Calculated properties

SiC (P63mc), As on Si's site at the double Shockley stacking fault (6,2) on (0001), 4H polytype, Zhdanov numbers counted towards the Si face, charge +1; r2SCAN (VASP); arsenic Bader net charge at the nearest site to the fault plane 1.3 e; d_min(As–C) at the site closest to the fault plane 1.928 Å; off-site shift Δr(As) at the site closest to the fault 0.00 Å; Bader charge of As far from the fault 1.3 e; shortest As–C bond length far from the fault 1.923 Å; off-center displacement of As far from the fault 0.01 Å
Si(OEt)4 adsorbed on TiN(111), with a full layer of O in the places of the next N, and H on one O in three, coverage 0.62 per nm², intact; vdW-DF2 (remark: not checked against measurements; an idealized termination); adsorption energy (negative if bound) -1.11 eV
B4C (Cm, #8), Cr at an interstitial site; hybrid DFT (HSE06) (remark: a lower state may be missing; less sure for a partly filled d or f shell; the host's gap may be too narrow; this method missed its lab check); (-/2-) CTL above the VBM 3.28 eV; (-/2-) CTL below the CBM 0.52 eV
gas-phase reaction Ca(dmap)2 → Ca(dmap) + dmap, dmap: 1-dimethylamino-2-propoxo; PBE0-D3(BJ) (remark: not checked against measurements); bond-breaking enthalpy at 298 K 430.2 kJ mol⁻¹; entropy of reaction, ΔS_rxn (T = 298 K, P = 1 bar) 196 J/(mol K)
pristine AlN(10-10), intact adsorbed NH3, coverage 1.08 per nm²; r2SCAN on r2SCAN+rVV10 geometries; adsorbate-induced vacuum level shift relative to the adsorbate-free surface -0.86 eV
the gas-phase reaction CH2F2 → CHF + HF; ωB97M(2)//PBE0-D3(BJ) (remark: not checked against measurements); enthalpy of reaction at 298 K 332.2 kJ mol⁻¹
Al(C2H5)3 adsorbed on Al-terminated θ-CuAl2(001) precovered with 1.1 dmap per nm², 1.83 nm² cell, dmap: 1-dimethylamino-2-propoxide; rev-vdW-DF2 (remark: it may split as it lands); nearest-neighbor distance from adsorbate Al to surface Al 2.63 Å; shortest adsorbate-to-substrate C–Al bond distance 2.18 Å; longest Al–C bond in the adsorbed species 2.31 Å; longest intra-adsorbate C-C bond length 1.54 Å
trisilylamine adsorbed on θ-TaN(0001), with a full layer of NH in the places of the next N, coverage 1.12 per nm², intact; r2SCAN+rVV10 (remark: an idealized termination); Bader charge on the adsorbate (net, positive for electron loss) 0.00 e; change in surface work function due to the adsorbate 0.14 eV
conversion of NH2OH + W(O)2(OH)(OW(O)2(OH)) to W(O)2(OH)(ONH2) + W(O)2(OH)2 in water, undissociated molecules at 1 mol/L in pure water, no explicit solvent; r2SCAN-D4/SMD//B3LYP-D4 (remark: checked against only a few measurements); reaction free energy at 25 °C -26.1 kJ mol⁻¹
the aqueous cleavage of the Si-O bond of Si(CH2NH2)(OH)2-OSiH3 (a cluster model of a low-k film or a silane's monolayer) by water (helped by H3PO4), 3 further explicit waters, etchant at 1 mol/L, associative path; ωB97M-V/SMD//B3LYP-D4 (remark: this method missed its lab check); electronic part (gas phase) of the Gibbs activation barrier at 25 °C 89.8 kJ mol⁻¹; continuum solvation contribution to the Gibbs energy of activation at 25 °C -41.2 kJ mol⁻¹; zero-point vibrational energy (ZPVE) contribution to the Gibbs energy of activation at 25 °C -4.8 kJ mol⁻¹; thermal enthalpy term ΔH‡_therm of the Gibbs energy of activation at 25 °C -4.3 kJ mol⁻¹; ΔG‡ − ΔH‡ at 25 °C (entropic term, −TΔS‡) 11.0 kJ mol⁻¹
porous low-k organosilicate glass (SiCOH) with two methyl groups per three Si atoms (simulated as Si27C18O45H54), reaction Si-O + H2 → Si-H + H-O of one molecule with one Si-O bond, at one 1.61 Å bond picked as typical, with the attacked Si bonded to 4 O, and the leaving O to 2 Si at an angle of 143° to the bond; rev-vdW-DF2 on r2SCAN+rVV10 geometries (remark: the same calculation in r2SCAN+rVV10 missed its lab check on reaction energies; the glass is a bond-switching model); reaction energy ΔE referenced to the isolated molecule and the bare glass, negative if favorable 1.18 eV
S substituting for W at the coincidence interface of tetragonal WSi2(110) with Ti-terminated TiN(111), one solute atom per 0.71 nm², matched at 4:9 surface cells, rotated by 0.2°, TiN strained by 1.2% and 0.4%; DFT (PBEsol) (remark: not checked against measurements; an idealized interface, with no sites tried inside the TiN; the solute relaxes over 1 Å off that site); minimum segregation energy over all sites, relative to a substitutional site in bulk WSi2 (negative if bound) -3.14 eV
non-crystalline In–Ga–Zn oxide with [In]:[Ga]:[Zn] = 10:1:1, O atom (bonded to 3 In; 2.83 Å from the defect) at interstitial H (charge -1; as a hydroxyl; nearest metals In at 2.6 Å, In at 2.6 Å, In at 2.6 Å, In at 2.7 Å and In at 3.4 Å); DFT (r2SCAN) (remark: not checked against measurements; a learned potential made the glass; it may ionize in a larger cell; metals trap two of the electrons, and in HSE06 such forms are almost never as stable as charge +1; without the cell's charged background, about 0.2 eV higher per unit of positive charge; with the core hole its sign may differ); initial-state contribution to the O 1s binding energy shift from the average over O atoms in the defect-free film -0.29 eV; defect-induced initial-state shift in the O 1s binding energy of the same atom -0.40 eV
Ir(111)-(2×2)-O (θ = 1/4, fcc sites), surface Ir atom (bonded to 9 Ir, and to Si of the adsorbate; 1.2 Å below the adsorbate-free surface's top heavy atom) beside reacted Si2Cl6 (split into Cl2Si (on Ir and O), Cl3OSi (with O from the slab, on Ir) and Cl (on Ir)), coverage 0.98 per nm²; r2SCAN on r2SCAN+rVV10 geometries (remark: other products may be lower); ground-state q_Bader(Ir) -0.53 e; Q_Bader of Ir (final state, incl. core-hole charge) -0.66 e
single Ru adatom on Ru(0001) with a 3:1 Ru:Mn mixed surface layer; DFT (PBEsol) (remark: the same calculation in r2SCAN+rVV10 missed its lab check on metal adatoms; the added element's arrangement is assumed); adatom adsorption energy E_ads (gas-phase atom as zero, negative if bound) -6.397 eV
non-crystalline In–Ga–Zn oxide with [In]:[Ga]:[Zn] = 2:2:1, Ga atom (bonded to 4 O at 1.81 to 1.93 Å), defect-free, quenched sample 1; HSE06 on r2SCAN geometries (remark: such values missed their lab check; a learned potential made the glass); gallium-71 quadrupolar coupling C_Q 24.8 MHz
O-site Cl in amorphous In-Zn mixed oxide ([In]:[Zn] = 2:1), Fermi level at the conduction band minimum, against ½Cl2 and ½O2; HSE06 (relaxed in HSE06) (remark: a learned potential made the glass; not checked against measurements; the sites that gave a value needn't be typical; some sites trap no further electrons; some of its traps are shallow in r2SCAN, and may ionise in a larger cell); formation energy standard deviation among defect sites, charge -1 0.75 eV
InGaZnO4 (R3m) with Sb on 11.1% of the Ga sites (1.4×10²¹ cm⁻³), crystal with Ga and Zn in separate layers, periodic array of neutral dopants, at the undoped r2SCAN lattice, no spin-orbit coupling; LAK on r2SCAN geometries (remark: not checked against measurements); theoretical mean energy of the Sb s level in the gap (above the valence band edge) 1.75 eV; theoretical bottom of the Sb s level in the gap (above the valence band edge) 1.42 eV; theoretical top of the Sb s level in the gap (above the valence band edge) 1.87 eV; filling of the Sb s level in the gap 100 %; share on Sb of the Sb s level in the gap 31 %
hydroxylated monoclinic HfO2(-111) with 2.3 terminal and 2.3 bridging OH/nm², reaction O-H* + ZnEt2 → O-ZnEt* + C2H6 (first ligand exchange), 1.31 nm² cell; rev-vdW-DF2//r2SCAN+rVV10 (remark: r2SCAN+rVV10 missed its lab check on barriers; a higher saddle may lie on the way); Ea from the adsorbed state 0.85 eV; transition-state energy relative to the separated reactants -0.18 eV; reverse reaction barrier relative to the adsorbed product state 1.37 eV; overall energy barrier including desorption (largest rise from any state to a later one) 0.85 eV
InP(110) slab, initially bare, with Cl surface coverage of 2.7 atoms per square nanometre, reaction HCl(g) → Cl(surface) + 1/2 H2(g), 1.47 nm² cell; r2SCAN+rVV10 (remark: this method missed its lab check on metals; a rebuilt layer, which a real surface needn't reach); average reaction energy from zero to this coverage -0.92 eV
gas-phase reaction SbF3 → SbF2 + F; a collision-limit estimate on ωB97M-V//PBE0-D3(BJ) (remark: not checked against measurements); common logarithm of an upper bound on the high-pressure-limit rate constant in s⁻¹ at 200 °C -35.9; common logarithm of an upper bound on the high-pressure-limit rate constant in s⁻¹ at 300 °C -26.6; common logarithm of an upper bound on the high-pressure-limit rate constant in s⁻¹ at 400 °C -20.1
single Sr atom on free-standing graphene with an N-doped divacancy (4 rim C atoms replaced by N), where it lands; r2SCAN+rVV10; Bader effective charge of Sr, positive for electron loss 1.57 e; Hirshfeld spin moment of Sr 0.00 Bohr magnetons; total magnetic moment 0 Bohr magnetons; minimum Sr–N distance 2.39 Å
Ag/Pd(111) (single adatom); RPBE (remark: the same calculation in r2SCAN+rVV10 missed its lab check on metal adatoms; the slab's magnetism may be an artefact); adatom adsorption energy E_ads (gas-phase atom as zero, negative if bound) -1.909 eV
Cl_Si at the (114)[1-10] symmetric tilt grain boundary in C11b WSi2, one solute atom per 0.82 nm²; DFT (PBEsol) (remark: not checked against measurements); Rice-Wang embrittlement energy per solute atom, signed negative for embrittlers and positive for cohesion enhancers, solute not redistributed after cleavage -2.57 eV
one O2 molecule on free-standing pristine graphene; RPBE-D3(0) on r2SCAN+rVV10 geometries (remark: r2SCAN+rVV10 missed its lab check on the few such cases measured); physisorption energy (negative if bound) -0.099 eV
one Al atom on free-standing pristine monolayer 1H-WSe2, at 6% biaxial tension; HSE06+rVV10 on r2SCAN+rVV10 geometries (remark: the same calculation in r2SCAN+rVV10 missed its lab check); binding energy at the most stable site, relative to the free atom (positive = bound) 3.31 eV; transition-state energy for penetration relative to the free atom -0.62 eV
Ti5Si3 (P6_3/mcm, #193), antisite–interstitial pair (Ti_Si + Si_i), lowest such form found; r2SCAN + dilute-defect thermodynamics with r2SCAN vibrations (remark: not checked against measurements; uses lower magnetic states in which it wasn't relaxed); log10 of the equilibrium defect site fraction (per lattice site) at 400 °C, on-stoichiometry -19.1; log10 of the equilibrium defect concentration per lattice site at 400 °C with 0.2 at.% excess Si -24.6; log10 of the equilibrium defect concentration per lattice site at 400 °C with 0.2 at.% excess Ti -15.7
amorphous Al2O3 surface bearing 7.2 OH groups per nm², reaction [C4H12NSi]* + Mo(MeCp)(CO)2(NO) → [C4H12NSi]Mo(MeCp)(CO)(NO)* + CO (Mo(MeCp)(CO)2(NO) = dicarbonyl(methylcyclopentadienyl)(nitrosyl)molybdenum) at a full inhibitor layer of bis(dimethylamino)dimethylsilane (bound by SiMe2(NMe2)2 + H* → SiC4H12N* + C2H7N; 1.8 per nm²), 1.11 nm² cell, gas at 10 Pa; transition-state theory on HSE06-D3(BJ)//r2SCAN+rVV10 (remark: not checked against measurements; one patch of a glass that a learned potential made; the slab has a lower form; with estimated vibrations); Arrhenius desorption energy E_des of the gaseous product, T = 250 °C 0.09 eV; lg(k_des/s⁻¹) for gaseous product desorption, T = 250 °C 13.0
the gas-phase dissociation SnH3(CF3) → SnH3 + CF3; r2SCAN-D4//ωB97X-D3(BJ) (remark: not checked against measurements); bond dissociation energy (BDE) at 0 K 2.59 eV
thermal ALD growth of Rh on the Rh(111) surface with (η5-C5H5)Rh(η4-C4H6), HI and H2 pulsed in that order, doses: 10 Pa for 2 s then 100 Pa for 10 s then 100 Pa for 10 s, with 5 s purges; a mean-field microkinetic model on optB88-vdW//rev-vdW-DF2 (worse than guessing on published processes) (remark: this model missed its lab check; the precursor already loosens a ligand as it lands; the model has no sink for the precursor's carbon, so any that stays limits growth; no sign that the precursor is stable); upper temperature limit of the ALD window (scanned from 50 to 400 °C) 400 °C
reaction AlCpI* → Al(Cp)* + I* on Al/Ir-terminated IrAl(110); RPBE//rev-vdW-DF2 (remark: this method puts whole depositions too far uphill); reaction energy E_rxn, non-interacting separate adsorbates -0.48 eV
freestanding (100)-oriented monoclinic ZrO2 (P21/c) thin film with a thickness of 6 cation layers, at +1.5% biaxial strain, bare; r2SCAN+rVV10 (remark: not checked against measurements); average Bader charge on the cations of cation plane 1, counting inwards from the surface (mean of the two sides) 2.58 e; average Bader charge on the cations of cation plane 2, counting inwards from the surface (mean of the two sides) 2.66 e; average Bader charge on the cations of cation plane 3, counting inwards from the surface (mean of the two sides) 2.67 e